| compound | symmetry | system | functional | remark | result |
|---|---|---|---|---|---|
| intermetallic TiCuAl2 | P4/mmm | - | mBEEF | - | theoretical E_gap 0.00 eV |
| GaAlO3 | P21/m | on the lattice of ScAlO3 | hybrid DFT (HSE06) | without LO-TO splitting | highest optical phonon frequency at Γ 751 cm⁻¹ |
| intermetallic MgAuCu2 | I4/mmm | - | DFT (r2SCAN) | - | bulk resistivity × MFP, basal plane 9.070 10⁻¹⁶ Ω m²; bulk resistivity × MFP, c direction 7.132 10⁻¹⁶ Ω m² |
| intermetallic Ca2Au | Cmce | uniaxial strain ∥ [100]: +1%, transverse dimensions constant | DFT (PBEsol) | without LO-TO splitting | highest optical phonon frequency at Γ 175 cm⁻¹ |
| intermetallic HfGa2 | Cmcm | - | DFT (PBEsol) | - | lowest zone-center optical phonon frequency (negative if imaginary) 73.65 cm⁻¹ |
| RbYF4 (rubidium yttrium fluoride) | P4/mmm | - | GW (G0W0@r²SCAN) | - | theoretical E_gap 9.44 eV |
| 1T-HfSe2 | - | +1.6% uniaxial deformation along [1-100] | vdW-DF3-opt1 | - | mean atomic volume 24.7 Å^3/atom |
| ZnCd5Se6 (zinc cadmium selenide) | C2 | - | DFT (LDA) | doubtful: it includes the strain energy of another functional's geometry | energy of mixing ΔE_mix (reference states: ZnSe and CdSe, both in space group P6222) 5.895 meV per atom |
| LaCuS2 | P-421m | - | hybrid DFT (HSE06) | - | theoretical E_gap 2.15 eV |
| Mg5Se3Te2 | Imm2 | - | SOGGA11-X | - | theoretical E_gap 4.49 eV |
| Hg2Mg2Se3Te | R3m | with the lattice vectors of Cd2Hg2Se3Te | hybrid DFT (HSE06) | - | theoretical E_gap 0.77 eV |
| In2Ga2TeSe2S | Cm | - | DFT (LDA) | doubtful: it includes the strain energy of another functional's geometry | energy of mixing ΔE_mix (reference states: In4TeSe2S and Ga4TeSe2S, both in space group Cm) 7.649 meV per atom |
| Ti2GeO6 | P-31m | - | rigid-ion Morse (force field) | without LO-TO splitting | highest optical phonon frequency at Γ 868 cm⁻¹ |
| CaCdO2 (calcium cadmium oxide) | R-3m | - | PET-OMAD-S (machine-learned potential) | - | C44 48.85 GPa; Hill-averaged Poisson ratio 0.305; longitudinal sound velocity v_l (polycrystalline) 5.801 km s⁻¹; isotropic aggregate V_S 3.075 km s⁻¹; Debye characteristic temperature from elastic data 433.3 K |
| intermetallic Ba2Au3Pb | Pmm2 | - | PET-MAD-S 1.6 (machine-learned potential) | - | bulk modulus K 40 GPa |
| Ge2Si | P3m1 | biaxially strained by -1.5% in the (0001) plane | DFT (r2SCAN) | - | unit-cell parameter a 3.891 Å; cell parameter along the c axis 9.723 Å; mass density 4.516 g cm⁻³; avg. NN distance r_NN 2.391 Å; shortest Si–X distance (X in the first shell) 2.386 Å; maximum distance from Si to its first-shell neighbors 2.401 Å |
| MoW3S3Se5 | P3m1 | under 4.5 GPa | GFN1-xTB (tight binding) | without LO-TO splitting | highest optical phonon frequency at Γ 430 cm⁻¹ |
| Ag2LaAs2 (silver lanthanum arsenide) | P-3m1 | with the lattice vectors of Mg2LaAs2 | HSE12 | - | theoretical E_gap 0.00 eV |
| Hf2Zr3NbN6 (hafnium zirconium niobium nitride) | P-6m2 | - | PET-OMAD-S (machine-learned potential) | - | mean atomic volume 11.4 Å^3/atom |
| RbTlTe | R3m | - | vdW-DF-C09 | - | harmonic mean of the directional hole effective masses 0.688 m_0 |
| ordered Zr0.5Ti0.5Te2 | C2/m | under 1 GPa | rVV10 | - | D(E) averaged from about 0.2 eV below to about 0.2 eV above E_F 0.410 states/eV per atom |
| MgWN2 (magnesium tungsten nitride) | P6_3mc | - | hybrid DFT (HSE06) | - | lowest zone-center optical phonon frequency (negative if imaginary) -67.76 cm⁻¹ |
| SrThF6 (strontium thorium fluoride) | Fm-3m | - | HISS | - | theoretical E_gap 9.61 eV |
| In2SiGeO6 | P31m | - | DFT (LDA) | - | mean atomic volume 13.7 Å^3/atom |
| Pd3Ti3GeSi2 | P-62m | - | PET-OMat-S (machine-learned potential) | without LO-TO splitting | highest optical phonon frequency at Γ 369 cm⁻¹ |
| Pb2TiNbO6 | P4/mmm | - | mBEEF | - | theoretical E_gap 0.00 eV |
| YbNi2Si2 | I4/mmm | +0.75% biaxial strain in the (100) plane | DFT (r2SCAN) | without LO-TO splitting | highest optical phonon frequency at Γ 367 cm⁻¹ |
| BeCN2 | I-42d | - | AFQMC | - | E_coh per atom 5.701 eV per atom |
| intermetallic CoPdCu | Imm2 | - | hybrid DFT (HSE06) | doubtful: it relaxed to a cell whose proportions differ from the given one's by over 8% | lowest zone-center optical phonon frequency (negative if imaginary) 100.5 cm⁻¹ |
| BaBi2Se4 (barium bismuth selenide) | R-3m | - | rVV10 | - | formation energy from the elements -0.83 eV per atom |
| Pb3CdS2Se2 | Pmm2 | - | vdW-DF2 | - | formation energy from the elements -0.64 eV per atom |
| BeHgS2 (beryllium mercury sulfide) | Cm | - | PBEsol+D3(BJ) | - | harmonic mean of the directional hole effective masses 0.375 m_0 |